Calculated properties

Q: What does r2SCAN give for Y2HfSi in Pbcm (remark: the magnetic order is undecided)?
A: The net magnetization is 0.15 μB per atom.

Task: estimate the r2SCAN+rVV10 result for PtSi2As4 in R3.
Answer: volumetric mass density 6.29 g/cc, energy relative to competing phases 18 meV per atom and cohesive energy Ec 4.30 eV per atom

Q: What does r2SCAN+rVV10 give for Bi2RuO7 in P-1?
A: The net magnetization is 0.00 μB per atom.

Q: What does r2SCAN give for WMo2N6 in R32?
A: The bulk modulus is 358 GPa.